Al in place of Hf paired with a vacancy of O at the 180° domain wall on (100) in polar orthorhombic (Pca21) HfO2, with the tetragonal pattern kept and the polar layers in register, charge +1, defect at (0, 0, 0) and (0.25, -0.25, 0.25) of the non-polar parent's cell, 3-fold O site, one defect per 51 Å² of wall by HSE06 on r²SCAN+rVV10 geometries (remark: not checked against measurements; uncorrected for its images' field, which can attract the wall) → absolute value of the defect energy difference between the two domains 0.668 eV
V_O point defect at the 180° DW on (100) in o-HfO2 (Pca2_1), with the tetragonal pattern kept and the polar layers in register, charge +2, defect at (0.25, 0.75, 0.25) of the non-polar parent's cell, 3-fold O site, one defect per 51 Å² of wall by r²SCAN on r²SCAN+rVV10 geometries (remark: not checked against measurements; the defect changes its form as the wall passes; uncorrected for its images' field, which can attract the wall) → absolute value of the defect energy difference between the two domains 0.008 eV
(La_Hf, V_O) defect pair at the 180° domain wall parallel to (100) in the polar orthorhombic Pca2₁ phase of HfO2, with the tetragonal pattern kept and the polar layers in register, charge +1, defect at (0, 0, 0) and (0.25, -0.25, -0.25) of the non-polar parent's cell, 3-fold O site, one defect per 51 Å² of wall by HSE06 on r²SCAN+rVV10 geometries (remark: not checked against measurements; uncorrected for its images' field, which can attract the wall) → absolute value of the defect energy difference between the two domains 0.748 eV
nitrogen substituted on the oxygen site at the 180° domain wall on (100) in ferroelectric Pca2_1 HfO2, with the tetragonal pattern kept and the polar layers in register, charge -1, defect at (0.25, 0.25, 0.25) of the non-polar parent's cell, 4-fold O site, one defect per 51 Å² of wall by r²SCAN on r²SCAN+rVV10 geometries (remark: not checked against measurements; uncorrected for its images' field, which can attract the wall) → absolute value of the defect energy difference between the two domains 0.006 eV